Computed values

HSE06+D3 predicts that GeBiTe3 (space group R-3) has a density of 6.498 g/cm^3, a mean nearest-neighbor separation of 2.664 angstrom, a unit-cell parameter a of 7.343 angstrom, a cell parameter along the c axis of 21.82 angstrom and an average Ge-site bond length (4 nearest neighbors) of 2.542 angstrom.
HSE06 predicts that ordered MgS0.5Te0.5 (space group Cm) has a density of 3.116 g/cm^3, a mean nearest-neighbor separation of 2.539 angstrom, a unit-cell parameter a of 7.390 angstrom, a length of lattice vector b of 4.267 angstrom, a cell parameter along the c axis of 7.458 angstrom and a conventional unit cell angle β of 109.3 degrees.
PBEsol predicts that Fe6CoPt2Rh (space group P4mm) has a density of 11.95 g/cm^3, a mean nearest-neighbor separation of 2.517 angstrom, a unit-cell parameter a of 2.733 angstrom, a cell parameter along the c axis of 16.50 angstrom and an average Rh-site bond length (13 nearest neighbors) of 2.667 angstrom.
r2SCAN predicts that Hf2TaB6 (space group P6/mmm) has a density of 11.60 g/cm^3, a mean nearest-neighbor separation of 2.021 angstrom, a unit-cell parameter a of 5.399 angstrom, a cell parameter along the c axis of 3.417 angstrom and an average Ta-site bond length (12 nearest neighbors) of 2.475 angstrom.
PBEsol gives GaInO3 (space group R3m) a density of 6.359 g/cm^3, a mean nearest-neighbor separation of 2.037 angstrom, a unit-cell parameter a of 3.335 angstrom, a cell parameter along the c axis of 18.91 angstrom and an average In-site bond length (5 nearest neighbors) of 2.101 angstrom.
r2SCAN predicts that Mn2Ru2PdPt5Ni6 (space group Fmm2) has a density of 13.47 g/cm^3, a mean nearest-neighbor separation of 2.625 angstrom, a unit-cell parameter a of 7.489 angstrom, a length of lattice vector b of 7.498 angstrom, a cell parameter along the c axis of 15.34 angstrom and an average Ru-site bond length (12 nearest neighbors) of 2.632 angstrom.
r2SCAN gives ordered Cd0.375Mg0.625Te (space group R3m) a density of 4.478 g/cm^3, a mean nearest-neighbor separation of 2.806 angstrom, a unit-cell parameter a of 4.598 angstrom, a cell parameter along the c axis of 89.91 angstrom and an average Mg-site bond length (4 nearest neighbors) of 2.802 angstrom.
PBEsol gives AuPbBi (space group P3m1) a density of 12.09 g/cm^3, a mean nearest-neighbor separation of 2.841 angstrom, a unit-cell parameter a of 4.387 angstrom, a cell parameter along the c axis of 5.052 angstrom and an average Pb-site bond length (3 nearest neighbors) of 2.889 angstrom.